First-principles data

With DFT (r2SCAN), we obtain for Hf2InC MAX phase (P63/mmc) (wavelength: 633, thickness: 10) a chroma C* of 1, a share of sunlight that a flat surface absorbs of 48 %, a share of daylight that a film 10 nm thick passes of 27 % and a width of the hyperbolic range of photon energy of 0.00 eV.

Calculations on PmPd6Bi (Fm-3m) (wavelength: 633, thickness: 10) with DFT (PBEsol) yield a chroma C* of 4, a share of sunlight that a flat surface absorbs of 46 %, a share of daylight that a film 10 nm thick passes of 24 % and a width of the hyperbolic range of photon energy of 0.00 eV.

With DFT (r2SCAN), we obtain for W8Os2C7 (R-3m) (wavelength: 633, thickness: 10) a chroma C* of 4, a share of sunlight that a flat surface absorbs of 51 %, a transmittance of daylight through a film 10 nm thick of 21 %, a width of the hyperbolic range of photon energy of 0.12 eV and a contrast of the reflectance between polarisations at 633 nm of 0 points.

Calculations on WOsPt (Pnma) (wavelength: 633, thickness: 10) with DFT (r2SCAN) yield a chroma C* of 2, a share of sunlight that a flat surface absorbs of 40 %, a transmittance of daylight through a film 10 nm thick of 10 %, a width of the hyperbolic range of photon energy of 0.00 eV and a contrast of the reflectance between polarisations at 633 nm of 1 points.